Simulation summary

Within r²SCAN+rVV10, a surface O atom (bonded to Ga and Zn, and to Sn of the adsorbate; 0.7 Å below the adsorbate-free surface's top heavy atom) beside the adsorbed product of the step O-Sn(NMe2)3* + H2O → O-Sn(NMe2)2(OH)* + HNMe2 (earlier: Sn(NMe2)4 binds at O-H and loses NMe2 as HNMe2) on amorphous InGaZnO4 surface with OH at an areal density of 6.9 nm⁻² (areal coverage of 0.86 per square nanometer) (remark: one small patch, and a learned potential made the glass; the surface is metastable, as it has a lower form; the product may have lower forms) is found to have a bond length O-Ga of 1.84 Å, a bond length O-Zn of 1.88 Å and a bond length O-Sn (to the adsorbate) of 2.16 Å.